Calculated properties

| Compound | Space group | Method | Remark | Formation energy referenced to the Pc phases of HfWN2O2 and ZrWN2O2 [meV/atom] |
|---|---|---|---|---|
| HfZrW2N4O4 | P1, #1 | LAK | doubtful: it includes the strain energy of another functional's geometry | 0.314 |